Simulation summary

crystal, symmetry, case, experimental value, theory, result
InSi2TaO8, #119, "neutral oxygen interstitial, periodic cell with 36 atoms", -, r²SCAN, calculated widest band gap in the vicinity of the Fermi level 3.525 eV; calculated E_gap (HOMO-LUMO) 3.525 eV
alpha-cristobalite SiO2, P41212, "(001) surface, 12.4 Å film", bulk SiO2 (phase not stated): band gap 9.0 eV (300 K), HSE06, calculated band-gap energy 5.40 eV